1. SrPtPoO6 (space group P312): HSE06 calculated Eg (direct) 2.72 eV, calculated band gap including spin-orbit coupling 2.22 eV, calculated Eg^dir (with SOC) 2.51 eV
2. monoclinic Li2HgPuCl8 (space group P2/m): HSE06 calculated Eg (direct) 2.26 eV
3. cubic Cs2RbIrBr6 (space group Fm-3m): HSE06 calculated Eg (direct) 3.15 eV, calculated band gap including spin-orbit coupling 2.92 eV, calculated Eg^dir (with SOC) 2.92 eV
4. orthorhombic C5H7O2Tl (thallium acetylacetonate) (space group Iba2): r2SCAN+rVV10 calculated Eg (direct) 3.13 eV, calculated band gap including spin-orbit coupling 3.10 eV
5. monoclinic Cs2HgU3S8 (space group Cm): HSE06 calculated Eg (direct) 1.17 eV
6. Rb3H2I3 (space group P-1): HSE06 calculated Eg (direct) 4.89 eV, calculated band gap including spin-orbit coupling 4.62 eV, calculated Eg^dir (with SOC) 4.67 eV
7. cubic Cs2BaOsO6 (space group Fm-3m): HSE06 calculated Eg (direct) 2.30 eV, calculated band gap including spin-orbit coupling 2.23 eV, calculated Eg^dir (with SOC) 2.25 eV
8. NiPtPoO6 (space group P42nm): HSE06 calculated Eg (direct) 0.69 eV
9. C42H22N8O2 (space group C2): HSE06 calculated Eg (direct) 1.41 eV, calculated band gap including spin-orbit coupling 1.41 eV
10. russellite bismuth tungstate: HSE06 calculated Eg (direct) 3.37 eV, calculated band gap including spin-orbit coupling 3.35 eV, calculated Eg^dir (with SOC) 3.35 eV
11. monoclinic Mg2Cd2TeSe3 (space group C2): GW (G₀W₀@r2SCAN) calculated Eg (direct) 2.93 eV, QP weight at the VBM 0.78, spectral weight of the quasiparticle peak at the CBM 0.81, calculated band gap including spin-orbit coupling 2.79 eV, calculated Eg^dir (with SOC) 2.79 eV
12. C12H22Br2 (space group C2/c): HSE06 calculated Eg (direct) 3.59 eV, calculated band gap including spin-orbit coupling 3.59 eV